| Formula | Functional | Density of states within about 0.2 eV of the Fermi energy [states/eV per atom] | Average band velocity magnitude at EF [10⁵ m/s] | Drude ħω_p (rms average over x, y and z) [eV] | Drude plasma frequency for light polarized in the basal plane [eV] | Intraband plasma energy for polarisation parallel to the c axis [eV] | ρ0λ averaged over transport directions [10⁻¹⁶ Ω m²] |
|---|---|---|---|---|---|---|---|
| epsilon-HfH2 | DFT (PBEsol) | 0.168 | 5.022 | 4.049 | 4.024 | 4.100 | 18.67 |